Computed values

crystal  case  method  remark  result
amorphous Al2O3 with 7.2 OH per nm²  reaction Mo(MeCp)(CO)2(NO) → Mo(MeCp)(CO)(NO)* + CO (Mo(MeCp)(CO)2(NO) = dicarbonyl(methylcyclopentadienyl)(nitrosyl)molybdenum) at a full inhibitor layer of acetylacetone (enol) (bound by Hacac + OH* → C5H7O2* + H2O; 3.6 per nm²), less one molecule per cell,, 1.11 nm² cell  r2SCAN+rVV10  one patch of a glass that a learned potential made; the slab has a lower form  reacting Mo-O distance at the transition state 2.16 Å; reacting Mo-C distance at the transition state 2.70 Å
amorphous Si3N4 surface with 4.3 NH2 nm⁻² and 4.3 NH nm⁻²  reaction [CHO2]* + MoO2Cl2 → Cl* + [CHO2]MoO2Cl at a full inhibitor layer of HCOOH (bound by HCOOH + NH2* → CHO2* + NH3; 4.3 per nm²), less one molecule per cell,, 1.16 nm² cell  r2SCAN+rVV10  an unconfirmed saddle; one patch of a glass that a learned potential made; the slab has a lower form  reacting Mo-O distance at the transition state 3.79 Å; reacting Cl-Si distance at the transition state 2.18 Å; reacting Mo-Cl distance at the transition state 2.89 Å; reacting O-Si distance at the transition state 2.42 Å
amorphous SiO2 film surface with an areal OH density of 4.1/nm²  reaction [C2H3O2]* + MoO2Cl2 → Cl* + [C2H3O2]MoO2Cl at a full inhibitor layer of acetic acid (bound by AcOH + OH* → C2H3O2* + H2O; 3.4 per nm²), 1.45 nm² cell  r2SCAN+rVV10  an unconfirmed saddle; one patch of a glass that a learned potential made; the slab has a lower form  reacting Mo-O distance at the transition state 2.64 Å; reacting Cl-Si distance at the transition state 2.81 Å; reacting Mo-Cl distance at the transition state 2.42 Å; reacting O-Si distance at the transition state 2.01 Å